Computed values

Calculations on YNi5 [P6/mmm] with LDA yield a magnetic moment of 0.0 μ_B/atom.
Calculations on HfO6Sr2Ti [P4/mmm, no. 123] with PBE (remark: doubtful) yield a conduction-band effective mass of 0.68 m_e.
Calculations on HgS [P63mc, no. 186] with PBEsol yield a lowest zone-centre optic mode frequency (negative when imaginary) of 22.43 cm⁻¹.
Calculations on MoN2Ta [P3m1, no. 156] with PET-OMAD-S (machine-learned potential) (remark: without LO-TO splitting) yield a highest Γ-point phonon frequency of 705 cm⁻¹.
With WC, we obtain for Al2AsSb [P3m1, no. 156] an orientationally averaged effective hole mass (harmonic average) of 0.217 m_e, a Voigt–Reuss–Hill shear modulus of 32.03 GPa, an E_Hill of 81.62 GPa, an elastic stiffness coefficient c11 of 106.9 GPa and an elastic stiffness coefficient c12 of 40.83 GPa.
Calculations on AlIn2N4Sc [P3m1, no. 156] with PBEsol yield an elastic stiffness coefficient c13 of 107.5 GPa, an elastic stiffness coefficient c33 of 225.6 GPa, an elastic stiffness coefficient c44 of 52.66 GPa, a VRH Poisson's ratio of 0.332, a longitudinal sound speed in the polycrystalline material of 6.506 km s⁻¹ and a v_t (polycrystal) of 3.262 km s⁻¹.
With GFN1-xTB (tight binding), we obtain for GeSi2C2 [R3m] (remark: doubtful: it relaxed to a cell whose proportions differ from the given one's by over 8%) an electronic density of states near the Fermi level (within about 0.2 eV) of 0.335 states/eV per atom.
With RPBE, we obtain for Be2CLi2Se [P4mm, no. 99] (remark: doubtful: it includes the strain energy of another functional's geometry) a formation energy of -0.3 eV per atom.
Calculations on CdH2Li [P4/mmm, no. 123] with LDA yield an electronic density of states near the Fermi level (within about 0.2 eV) of 0.165 states/eV per atom and a Fermi velocity averaged over the Fermi surface of 9.439 10⁵ m/s.
Calculations on Ge2Si2TaZr3 [Pm, no. 6] with PBE yield a density of 7.696 g/cm³, a ⟨d_NN⟩ of 2.631 angstrom, an a-axis length of 5.301 angstrom, a b lattice parameter of 3.853 angstrom, a lattice parameter c of 6.932 angstrom and a β (conventional cell) of 90.79 °.
Calculations on MoS2Se2V [P3m1, no. 156] with PBE+D3(BJ) (remark: doubtful: the average over energy may be far from the value at the Fermi level itself, and can even change the other way) yield an electronic density of states near the Fermi level (within about 0.2 eV) of 0.287 states/eV per atom.
With rVV10, we obtain for SnC [P3m1] a volume per atom of 17 Å³/atom.